Computed values

r2SCAN+rVV10 run on polar orthorhombic (Pca21) ZrO2 with Gd on 6.25% of the cation sites and Nb on 6.25% of the cation sites, 0 GPa, one Zr28Gd2Nb2O64 quasirandom supercell, lowest of the unconstrained ferroelectric switching paths found, 32 formula units (remark: not checked against measurements) finished: ΔEsw (switching barrier) = 25.4 meV per formula unit
HSE06 on r2SCAN+rVV10 geometries run on ZrO2:Y (Pca2₁, 6.25% cation-site substitution, 1.56% of O sites vacant for charge balance), (111) film biaxially strained by 0%, one Zr30Y2O63 SQS, P reversal in 32 f.u., lowest path found, path unconstrained (remark: not checked against measurements) finished: ΔEsw (switching barrier) = 28.1 meV per formula unit
PBEsol run on calcium- and hafnium-codoped wurtzite Al0.67Sc0.33N, with 2.08% and 2.08% of cation sites occupied, respectively, cell relaxed to zero stress, single Al30Sc16HfCaN48 SQS, all units switched together via the layered hexagonal phase (remark: not checked against measurements) finished: ΔEsw (switching barrier) = 49.1 meV per formula unit, energy of the polarization-reversed state with respect to the starting state, for a fixed dopant arrangement = 7.3 meV per formula unit, c-axis spontaneous polarization, half the polarization change on switching = 104.3 μC/cm²
r2SCAN+rVV10 run on ZrO2 (Pca2₁) doped with Si at 6.25% of the cation sublattice, (001)-oriented film at -3% epitaxial strain, biaxial, one Zr30Si2O64 special quasirandom structure, uniform switching in which polar layers become spacers and vice versa (remark: not checked against measurements) finished: ΔEsw (switching barrier) = 47.5 meV per formula unit, energy of the polarization-reversed state with respect to the starting state, for a fixed dopant arrangement = 0.0 meV per formula unit, c-axis spontaneous polarization, half the polarization change on switching = 56.7 μC/cm²
HSE06 on r2SCAN+rVV10 geometries run on wurtzite AlN with Mg on 16.7% of the cation sites and Ta on 8.33% of the cation sites, (0001) film at +2% biaxial strain, one quasi-random Al36Mg8Ta4N48 cell, lowest unconstrained path found for polarization reversal in 48 formula units (remark: not checked against measurements) finished: ΔEsw (switching barrier) = 70.8 meV per formula unit
LDA run on B-doped wurtzite AlN with B on 20.8% of cation sites, 0 GPa, one Al38B10N48 quasirandom supercell, lowest of the unconstrained ferroelectric switching paths found, 48 formula units (remark: not checked against measurements) finished: ΔEsw (switching barrier) = 90.1 meV per formula unit
r2SCAN+rVV10 run on wurtzite Al0.75Sc0.25N alloyed with Zn at 4.17% of the metal sites and O at 4.17% of the non-metal sites, 0 GPa, one Al34Sc12Zn2N46O2 quasirandom supercell, lowest of the unconstrained ferroelectric switching paths found, 48 formula units (remark: not checked against measurements) finished: ΔEsw (switching barrier) = 76.5 meV per formula unit
HSE06 on r2SCAN+rVV10 geometries run on polar orthorhombic (Pca21) Hf0.5Zr0.5O2, (111) film at +2% biaxial strain, one quasi-random Hf16Zr16O64 cell, uniform polarization reversal with oxygen crossing the cation planes, through Pbcm (remark: not checked against measurements) finished: ΔEsw (switching barrier) = 197.1 meV per formula unit
r2SCAN run on Si-doped, O-deficient polar orthorhombic Pca2_1 HfO2 with Si on 6.25% of cation sites and uncompensated vacancies on 3.12% of O sites, zero stress, one Hf30Si2O62 SQS supercell, coherent switching path through the t-phase (remark: not checked against measurements; the tetragonal structure is distorted) finished: ΔEsw (switching barrier) = 58.1 meV per formula unit, energy of the polarization-reversed state with respect to the starting state, for a fixed dopant arrangement = 43.6 meV per formula unit, c-axis spontaneous polarization, half the polarization change on switching = 44.2 μC/cm²
r2SCAN+rVV10 run on Hf0.5Zr0.5O2 (Pca2₁) doped with Ge at 6.25% of the cation sublattice, (001) film, 0% biaxial strain, Hf15Zr15Ge2O64 SQS cell, homogeneous polarization switching via Pbcm with O crossing the cation planes (remark: not checked against measurements) finished: ΔEsw (switching barrier) = 164.8 meV per formula unit, energy of the polarization-reversed state with respect to the starting state, for a fixed dopant arrangement = 0.8 meV per formula unit, c-axis spontaneous polarization, half the polarization change on switching = 77.1 μC/cm²
LDA run on Ga-doped wurtzite Al0.75Sc0.25N with Ga on 16.7% of cation sites, (0001) film biaxially strained by +2%, one Al28Sc12Ga8N48 SQS, P reversal in 48 f.u., lowest path found, path unconstrained (remark: not checked against measurements) finished: ΔEsw (switching barrier) = 62.5 meV per formula unit
r2SCAN run on polar orthorhombic (Pca21) ZrO2 with Ti on 6.25% of the cation sites, (111) film at +2% biaxial strain, one quasi-random Zr30Ti2O64 cell, uniform polarization reversal with the polar and spacer layers swapping roles (remark: not checked against measurements) finished: ΔEsw (switching barrier) = 17.0 meV per formula unit, energy of the polarization-reversed state with respect to the starting state, for a fixed dopant arrangement = 0.0 meV per formula unit, c-axis spontaneous polarization, half the polarization change on switching = 39.2 μC/cm²
LDA run on polar orthorhombic (Pca21) Hf0.5Zr0.5O2 with Ce on 6.25% of the cation sites, (001) film at -2% biaxial strain, one quasi-random Hf15Zr15Ce2O64 cell, lowest unconstrained path found for polarization reversal in 32 formula units (remark: not checked against measurements) finished: ΔEsw (switching barrier) = 35.5 meV per formula unit
r2SCAN+rVV10 run on wurtzite GaN with Be on 12.5% of the cation sites and compensating vacancies on 4.17% of the N sites, stress-free, one quasi-random Ga42Be6N46 cell, uniform polarization reversal through the layered hexagonal structure (remark: not checked against measurements) finished: ΔEsw (switching barrier) = 448.3 meV per formula unit, energy of the polarization-reversed state with respect to the starting state, for a fixed dopant arrangement = 27.8 meV per formula unit, c-axis spontaneous polarization, half the polarization change on switching = 129.2 μC/cm²
r2SCAN run on polar orthorhombic (Pca21) HfO2 with Sr on 3.12% of the cation sites and compensating vacancies on 1.56% of the O sites, (001) film at -2% biaxial strain, one quasi-random Hf31SrO63 cell, uniform polarization reversal through the tetragonal structure (remark: not checked against measurements; the tetragonal structure is distorted) finished: ΔEsw (switching barrier) = 87.2 meV per formula unit, energy of the polarization-reversed state with respect to the starting state, for a fixed dopant arrangement = 36.1 meV per formula unit, c-axis spontaneous polarization, half the polarization change on switching = 53.5 μC/cm²
r2SCAN run on HfO2:Ga (Pca2₁, 18.8% cation-site substitution, 4.69% of O sites vacant for charge balance), zero stress, single Hf26Ga6O61 SQS, homogeneous polarization switching via Pbcm, O ions crossing the cation planes (remark: not checked against measurements) finished: ΔEsw (switching barrier) = 186.0 meV per formula unit, energy of the polarization-reversed state with respect to the starting state, for a fixed dopant arrangement = 4.3 meV per formula unit, c-axis spontaneous polarization, half the polarization change on switching = 84.8 μC/cm²
HSE06 on r2SCAN+rVV10 geometries run on Pca2_1 Hf0.5Zr0.5O2:(Y,Ti) with 6.25% Y and 3.12% Ti on the cation sublattice and 1.56% charge-compensating V_O on the O sublattice, zero stress, one Zr15Hf14Y2TiO63 SQS supercell, coherent switching path through the t-phase (remark: not checked against measurements) finished: ΔEsw (switching barrier) = 34.3 meV per formula unit
r2SCAN+rVV10 run on ZrO2 (Pca2₁) doped with Ce at 6.25% of the cation sublattice, (001) film biaxially strained by -1%, one Zr30Ce2O64 SQS, P reversal in 32 f.u., lowest path found, path unconstrained (remark: not checked against measurements) finished: ΔEsw (switching barrier) = 31.7 meV per formula unit
LDA run on zinc- and vanadium-codoped wurtzite AlN, with 25% and 12.5% of cation sites occupied, respectively, 0 GPa, one Al30Zn12V6N48 quasirandom supercell, lowest of the unconstrained ferroelectric switching paths found, 48 formula units (remark: not checked against measurements) finished: ΔEsw (switching barrier) = 68.8 meV per formula unit
r2SCAN run on polar orthorhombic (Pca21) ZrO2 with In on 6.25% of the cation sites and Ta on 6.25% of the cation sites, stress-free, one quasi-random Zr28In2Ta2O64 cell, uniform polarization reversal through the tetragonal structure (remark: not checked against measurements) finished: ΔEsw (switching barrier) = 40.8 meV per formula unit, energy of the polarization-reversed state with respect to the starting state, for a fixed dopant arrangement = -1.3 meV per formula unit, c-axis spontaneous polarization, half the polarization change on switching = 51.1 μC/cm²
PBEsol run on polar orthorhombic (Pca21) HfO2 with Zr on 75% of the cation sites, stress-free, one quasi-random Zr24Hf8O64 cell, uniform polarization reversal through the tetragonal structure (remark: not checked against measurements) finished: ΔEsw (switching barrier) = 49.9 meV per formula unit, energy of the polarization-reversed state with respect to the starting state, for a fixed dopant arrangement = 0.0 meV per formula unit, c-axis spontaneous polarization, half the polarization change on switching = 54.5 μC/cm²
HSE06 on r2SCAN+rVV10 geometries run on polar orthorhombic (Pca21) HfO2 with Ba on 3.12% of the cation sites and compensating vacancies on 1.56% of the O sites, stress-free, one quasi-random Hf31BaO63 cell, uniform polarization reversal with oxygen crossing the cation planes, through Pbcm (remark: not checked against measurements) finished: ΔEsw (switching barrier) = 185.2 meV per formula unit
HSE06 on r2SCAN+rVV10 geometries run on Hf0.5Zr0.5O2 (Pca2₁) doped with Ti at 6.25% of the cation sublattice, (001)-oriented film at +1% epitaxial strain, biaxial, one Hf15Zr15Ti2O64 special quasirandom structure, uniform switching in which polar layers become spacers and vice versa (remark: not checked against measurements; may be too low, as this method's own top may lie elsewhere) finished: ΔEsw (switching barrier) = 16.6 meV per formula unit
PBEsol run on Pca2_1 Hf0.5Zr0.5O2:(La,Y) with 3.12% La and 3.12% Y on the cation sublattice and 1.56% charge-compensating V_O on the O sublattice, fully relaxed at zero stress, one Hf15Zr15LaYO63 special quasirandom structure, uniform switching path that exchanges the polar and spacer layers (remark: not checked against measurements; another path to the same state is lower) finished: ΔEsw (switching barrier) = 94.8 meV per formula unit